Calculated properties

dimorphite (tetraarsenic trisulfide) by r2SCAN+rVV10 → enthalpy of formation -0.12 eV atom⁻¹
(101) YNiSn3 surface (Pbcm), non-spin-polarized by r2SCAN → E_surf 0.95 J m-2
Sr2CuGaO3S (P4/nmm) by r2SCAN → enthalpy of formation -2.21 eV atom⁻¹
ZnZr6N3 (P21/m) by r2SCAN → theoretical E_gap 0.00 eV
YNbGe (P4/nmm) by r2SCAN → enthalpy of formation -0.76 eV atom⁻¹
CuFeO3 (R-3) by spin-polarised G0W0 from r2SCAN → energy separation from the CBM up to the lowest empty d state in one-shot GW on r2SCAN 0.00 eV
(211) B2 TiCo surface by r2SCAN → E_surf 2.64 J m-2
lithium gallium oxide (Pna21) by r2SCAN → enthalpy of formation -2.22 eV atom⁻¹
Ti6AuIn (Pm-3) by linear response in PBEsol → electron-phonon coupling constant λ 0.51
Mg2VO3 (P-3m1), start: r²SCAN by DFT (r2SCAN) → starting DFT (r2SCAN) gap for G0W0 1.94 eV
HfV3O9 (Cc) by r2SCAN+U → calculated density 3.61 g/cc, decomposition energy ΔE_d (compound minus competing phases) 51 meV/atom
BaVN2 (Cmce) by HSE06 → theoretical smallest direct band-gap energy E_g,dir 1.31 eV, theoretical band-gap energy (incl. SOC) 1.20 eV
Magnéli phase V5O9 (P-1) by r2SCAN+U+rVV10 → enthalpy of formation -2.50 eV atom⁻¹; vs measured: formation enthalpy -3380.4 kJ/mol (298 K)
MnFeAl (P-3m1), non-spin-polarized by r2SCAN → cell volume per atom 11.1 A^3/atom
MgMnGe (P4/nmm), double counting: following, bands: r2scan, kelvin: 600 by r2SCAN+DMFT at 600 K, paramagnetic → band gap of the paramagnetic state from DMFT 0.0 eV, largest long-time local moment (z component, paramagnetic DMFT) 3.40 Bohr magnetons, largest equal-time local moment ⟨m_z²⟩^(1/2) from dynamical mean-field theory (DMFT) 3.63 Bohr magnetons
CaZn2O3 (Imm2) by r2SCAN+rVV10 → cell volume per atom 13.2 A^3/atom
Li4Ni3Sn3Nb2O16 (Cm) by r2SCAN+U → modulus of elasticity in shear 67 GPa, modulus of elasticity in tension 173 GPa
Zr2ZnAs (P21/m) by r2SCAN → modulus of elasticity in shear 77 GPa, modulus of elasticity in tension 193 GPa
Gd3Ni8Sn4 (P63mc) by r2SCAN → largest site-resolved magnetic moment 7.14 Bohr magnetons, saturation magnetization 1.09 T, magnitude of the spin polarization at the Fermi level 8 %, energy gain of the FM state over the most stable alternative spin configuration 10 meV per magnetic atom
Mn2Sn3O8 (P63mc) by HSE06 → cell volume per atom 12.8 A^3/atom
ScZr2N (Cmmm) by r2SCAN → magnetic moment 0.00 Bohr magnetons per atom
La3Ag4Sn4 (Immm), no spin by r2SCAN → calculated density 7.87 g/cc, cohesive energy per atom 3.95 eV atom⁻¹, density of states at the Fermi level 0.247 per eV per atom
Y3O (R-3c) by r2SCAN → calculated density 5.03 g/cc, decomposition energy ΔE_d (compound minus competing phases) 99 meV/atom, cohesive energy per atom 5.32 eV atom⁻¹, density of states at the Fermi level 0.81 per eV per atom
TiAuAl (P63/mmc) by r2SCAN → cell volume per atom 16.4 A^3/atom
(10-12) Ti2Mn3Ge surface (P63/mmc) by r2SCAN → electron work function 3.85 eV
SbTeSe3 (P21/m) by vdW-DF-cx → calculated density 5.56 g/cc, decomposition energy ΔE_d (compound minus competing phases) 103 meV/atom, density of states at the Fermi level 0.35 per eV per atom
Li2BaGa2Ge2 (R-3m) by r2SCAN → enthalpy of formation -0.52 eV atom⁻¹
Hf2Bi (C2/m) by r2SCAN+D4 → bulk modulus B_0 105 GPa
calcite-type vanadium borate by PBEsol+DMFT at 600 K → relative DMFT spectral weight of the magnetic ions at the poorer gap edge (taken as 0 for no gap or a gap set by a wide band) 90 %
(130) ZrTiZnN surface (Cmcm) by r2SCAN → E_surf 1.93 J m-2
Y2Co2SiC (Immm) by r2SCAN → enthalpy of formation -0.54 eV atom⁻¹
K2Ca3I8 (C2/m) by r2SCAN+rVV10 → cell volume per atom 44.4 A^3/atom